F migration by the interstitial mechanism in Si2N2O [Cmc21] (path: the lowest for long-range travel along one line, charge -1) was studied in r²SCAN (remark: not checked against measurements), where its E$_{mig}$ equals 0.98 eV, its pressure derivative of the migration barrier, dE_m/dP equals 2.1 Å3, its strain derivative of the migration barrier for biaxial strain in the (001) plane (tensile positive) equals -47 meV/% and its strain derivative of the migration barrier for uniaxial stress along [100] (tensile strain positive) equals -71 meV/%.